SnC (space group P42/mnm); DFT (PBEsol) (remark: doubtful); ε$_s$: 13.1
Na2TeI6 (space group P-31m); rVV10 (remark: doubtful: two programs disagree under rVV10); electron band mass: 0.60 m₀
MgAu$_2$SnTe$_4$ (space group I$\bar{4}$); DFT (PBEsol); Voigt–Reuss–Hill shear modulus: 13.22 GPa; E$_{VRH}$: 36.32 GPa; C$_{11}$: 58.39 GPa; C$_{12}$: 42.28 GPa; C$_{13}$: 42.40 GPa; C$_{33}$: 58.65 GPa
Cu$_2$Al$_3$ (space group P$\bar{3}$m1), sheared by +2.4% between the [11$\bar{2}$0] and [0001] axes; PET-OMat-S (machine-learned potential); wavenumber of the lowest-lying optical phonon at the Brillouin zone centre (negative if imaginary): 117.3 cm⁻¹